Calculated properties

According to TASK, a ScY4S4(101) slab (space group I4/m) (film thickness 9.1 Å) has a density of electronic states g(E) within roughly 0.2 eV on either side of the Fermi level of 0.520 states/eV per atom.
According to DFT-PBEsol, Zn substituting for Pt in Ti2Pt2Pd (space group P4/mbm) (1 in 12) has a ΔE_sub of 1.30 eV.
According to DFT-PBEsol, a CuAuTiHf(110) slab (space group P4mm) (film thickness 4.6 Å) (remark: doubtful) has a density of electronic states g(E) within roughly 0.2 eV on either side of the Fermi level of 1.121 states/eV per atom.
According to PET-MAD-S 1.6 (machine-learned potential), SnZnCuNaS4 (space group I-4) has a θD from elastic constants of 262.1 K.
At the SG4 level, P incorporated on the S sublattice in AuAgS (space group P21/m) (sublattice concentration 1/12) shows a computed energy separation between the highest filled and lowest empty states of 0.000 eV.
According to DFT-HSE06, an InSbO3(11-20) slab (space group R3m) (film thickness 8.9 Å) has a computed electronic band gap of 4.07 eV.
According to MACE-MPA-0 (machine-learned potential), Br incorporated on the I sublattice in TlScCs2I6 (space group R-3) (sublattice concentration 1/18) has a ΔE_sub of -0.64 eV.
At the PET-MAD-S 1.6 (machine-learned potential) level, AuRh2Y4 (space group R-3m) shows a lowest ω_opt(Γ) (< 0 if imaginary) of 72.86 cm-1.
According to HSE03, a Zr4GeC2As(11-20) slab (space group P-6m2) (film thickness 6.7 Å) (remark: doubtful: it includes the strain energy of another functional's geometry) has an E_surf of 2.03 J/m^2.
According to DFT-PBEsol, Cd8S4SeTe3 (space group Cm) has a VRH shear modulus G of 14.38 GPa, a Hill Young's modulus EH of 39.35 GPa and a Poisson's ratio (Voigt–Reuss–Hill average) of 0.368.
According to rVV10, a sheet of In2Po5 (space group C2/m) (2L) has an ionization potential of 4.77 eV.
According to DFT (LDA), Nb4AuSiC2 (space group P-6m2) has a density of electronic states g(E) within roughly 0.4 eV on either side of the Fermi level of 0.503 states/eV per atom.